{"compound": "tantalum nitride", "space_group": "#189", "system": "C interstitial, another low site, C takes a site of N and pushes that atom out, C next to 5 Ta, host N displaced off the lattice sites, 0.02 Å from the nearest ideal N site, displaced host atom 3.7 Å away", "method": "r²SCAN+rVV10 on rescaled r²SCAN geometries", "remark": "not checked against measurements; the lowest interstitial has a host atom off its site, which may take a high barrier to reach", "relative energy above the r2SCAN lowest-energy site, where C has 5 Ta nearest neighbors and host N atoms are relaxed off their lattice sites, no ZPE [eV]": 0.04}